First-principles data

compound; method; binding energy [eV]; log10 of the threshold drift in mV; log10 of the gate leakage in A/cm²; log10 of the telegraph noise in µV
threefold F in HfO2, 3.2 nm on 1.22 nm of SiO2 with a dipole of +0.2 V; VASP (PBEsol, Makov-Payne); 0.000; -0.994; -3.77; 2.28